Computed values

| compound | case | theory | remark | ΔE(reversed − initial), same dopant site occupancy [meV per formula unit] | ½ΔP on switching, c-axis component [μC cm⁻²] |
|---|---|---|---|---|---|
| Al,W-codoped polar orthorhombic Hf0.5Zr0.5O2 (Pca2₁) with 12.5% Al and 6.25% W on the cation sites | stress-free boundary conditions, one quasirandom Hf13Zr13Al4W2O64 simulation cell, whole-cell polarization switching that swaps polar and spacer layers | r²SCAN+rVV10 | not checked against measurements | -23.5 | 35.7 |
| polar orthorhombic (Pca21) HfO2 with Mg on 6.25% of the cation sites and Mo on 6.25% of the cation sites | stress-free, one quasi-random Hf28Mg2Mo2O64 cell, uniform polarization reversal with the polar and spacer layers swapping roles | LDA | not checked against measurements | 3.8 | 56.9 |
| wurtzite AlN with Sr on 12.5% of the cation sites and Hf on 12.5% of the cation sites | stress-free, one quasi-random Al36Sr6Hf6N48 cell, uniform polarization reversal through the layered hexagonal structure | PBEsol | not checked against measurements | -13.6 | 117.2 |
| polar orthorhombic (Pca21) HfO2 with Ti on 6.25% of the cation sites | (001) film at +1% biaxial strain, one quasi-random Hf30Ti2O64 cell, uniform polarization reversal through the tetragonal structure | LDA | not checked against measurements; the tetragonal structure is no minimum here, so the path may pass by others | 1.9 | 54.1 |